Computed values

| Formula | Space group | Method | Result |
|---|---|---|---|
| Sr₂SnSbAs | P2₁/m | r2SCAN + SOC | energy separation of the spin-split valence bands 0.00 meV; linear spin-splitting coefficient for holes 0.00 eV Å; spin-orbit-induced spin splitting in the conduction band 0.00 meV; conduction-band spin-splitting constant α 0.00 eV Å |
| C₁₄H₁₀N₂OS | Pc | r2SCAN + SOC | energy separation of the spin-split valence bands 0.00 meV; spin-orbit-induced spin splitting in the conduction band 0.00 meV |
| C16H14CaN2O4 | C2/c | r2SCAN + SOC | energy separation of the spin-split valence bands 0.00 meV; linear spin-splitting coefficient for holes 0.00 eV Å; spin-orbit-induced spin splitting in the conduction band 0.00 meV; conduction-band spin-splitting constant α 0.00 eV Å |
| K2LiTl3Cl6 | C2/m | r2SCAN + SOC | energy separation of the spin-split valence bands 0.00 meV; linear spin-splitting coefficient for holes 0.00 eV Å; spin-orbit-induced spin splitting in the conduction band 0.00 meV; conduction-band spin-splitting constant α 0.00 eV Å |
| K2NaScBr6 | P21/c | r2SCAN + SOC | energy separation of the spin-split valence bands 0.00 meV; linear spin-splitting coefficient for holes 0.00 eV Å; spin-orbit-induced spin splitting in the conduction band 0.00 meV; conduction-band spin-splitting constant α 0.00 eV Å |
| CaGe₂F₆ | C2/c | r2SCAN + SOC | energy separation of the spin-split valence bands 0.00 meV; linear spin-splitting coefficient for holes 0.00 eV Å; spin-orbit-induced spin splitting in the conduction band 0.00 meV; conduction-band spin-splitting constant α 0.00 eV Å |
| KNa2Ag3P2 | R-3m | r2SCAN + SOC | energy separation of the spin-split valence bands 0.00 meV; linear spin-splitting coefficient for holes 0.00 eV Å; spin-orbit-induced spin splitting in the conduction band 0.00 meV; conduction-band spin-splitting constant α 0.00 eV Å |
| LiMgAlH₆ | P4₂nm | r2SCAN + SOC | energy separation of the spin-split valence bands 0.00 meV; spin-orbit-induced spin splitting in the conduction band 0.00 meV |